When orthorhombic Zr3Ru2WSi3 (Amm2, orthorhombic) is calculated with MACE-MPA-0 (machine-learned potential) (remark: doubtful: the cell and its end members may not have kept one structure), the energy of mixing from ZrRuSi and ZrWSi in the P-62m structure is -1.402 meV/atom.